DFT results

Calculations on zinc-blende AlP (F-43m) (+1.6% biaxial strain in the (110) plane, other dimensions held) with DFT-LDA yield an energy relative to the unstrained cell of 6.671 meV/atom and a mean in-plane stress, positive in tension of 3.237 GPa.

Calculations on zinc-blende SiGe (F-43m, No. 216) (-2.4% biaxial strain in the (001) plane) with Tersoff (force field) yield an energy relative to the unstrained cell of 12.12 meV/atom and a mean in-plane stress, positive in tension of -3.873 GPa.

With EAM (force field), we obtain for β1-Cu3Al (Fm-3m, No. 225) (+2.4% biaxial strain in the (001) plane, other dimensions held) an energy relative to the unstrained cell of 17.63 meV/atom and a mean in-plane stress, positive in tension of 9.212 GPa.

Calculations on rock-salt NaCl (Fm-3m) (+1.5% biaxial strain in the (001) plane, other dimensions held) with optB88-vdW yield an energy relative to the unstrained cell of 1.180 meV/atom and a mean in-plane stress, positive in tension of 0.992 GPa.

With r2SCAN meta-GGA, we obtain for rhombohedral KO3Br (R3m, No. 160) (+3.6% biaxial strain in the (0001) plane, other dimensions held) an energy relative to the unstrained cell of 6.683 meV/atom and a mean in-plane stress, positive in tension of 1.898 GPa.

Calculations on β-LiAl (Fd-3m) (-1% biaxial strain in the (001) plane) with PET-OMat-S (machine-learned potential) yield an energy relative to the unstrained cell of 0.688 meV/atom and a mean in-plane stress, positive in tension of -0.663 GPa.

Calculations on purple plague (AuAl2) (Fm-3m) (+1% biaxial strain in the (001) plane) with EAM (force field) yield an energy relative to the unstrained cell of -1.101 meV/atom and a mean in-plane stress, positive in tension of -0.790 GPa.

With MEAM (force field), we obtain for iridium (-3% biaxial strain in the (001) plane) an energy relative to the unstrained cell of 56.48 meV/atom and a mean in-plane stress, positive in tension of -22.60 GPa.

Calculations on InAlN2 (P3m1) (-0.8% biaxial strain in the (0001) plane) with r2SCAN meta-GGA yield an energy relative to the unstrained cell of 1.798 meV/atom and a mean in-plane stress, positive in tension of -2.748 GPa.

Calculations on NaNCO (R3m) (+2% biaxial strain in the (11-20) plane) with r2SCAN meta-GGA yield an energy relative to the unstrained cell of 2.491 meV/atom and a mean in-plane stress, positive in tension of 1.538 GPa.

Calculations on In2GaN3 (P-3m1) (+3% biaxial strain in the (0001) plane, other dimensions held) with DFT (PBEsol) (remark: doubtful) yield an energy relative to the unstrained cell of 27.09 meV/atom.

Calculations on rock-salt barium sulfide (Fm-3m, No. 225) (-0.8% biaxial strain in the (110) plane) with vdW-DF-cx yield an energy relative to the unstrained cell of 1.155 meV/atom and a mean in-plane stress, positive in tension of -0.719 GPa.

Calculations on rock-salt BaTe (Fm-3m) (+1.5% uniaxial strain along [001], other dimensions held) with DFT (PBEsol) yield an energy relative to the unstrained cell of 2.062 meV/atom and a uniaxial stress, positive in tension of 1.063 GPa.

With PBEsol+SOC, we obtain for AlBPSb (P3m1) (+2.4% uniaxial strain along [0001], other dimensions held) an energy relative to the unstrained cell of 7.346 meV/atom and a uniaxial stress, positive in tension of 4.982 GPa.

With DFT-LDA, we obtain for magnesite (magnesium carbonate) (-0.8% biaxial strain in the (10-10) plane) an energy relative to the unstrained cell of 0.837 meV/atom and a mean in-plane stress, positive in tension of -1.910 GPa.

Calculations on orthorhombic SiS2 (Ibam) (+3.6% uniaxial strain along [100], other dimensions held) with PBE+D3(BJ) yield an energy relative to the unstrained cell of 0.832 meV/atom and a uniaxial stress, positive in tension of 0.490 GPa.